r2SCAN on HSE06 geometries predicts that B on Si's site next to Mg on Si's site in 4H-SiC [P63mc] (4H polytype, charge +1, spin 1, on the quasi-cubic site of Si and the quasi-cubic site of Si, about C1 symmetry) (remark: such values missed their lab check; not corrected for spin contamination) has a spin-spin dipolar zero-field splitting parameter D of 1547 MHz and an absolute value of the rhombic ZFS parameter E (spin-spin part) of 210 MHz.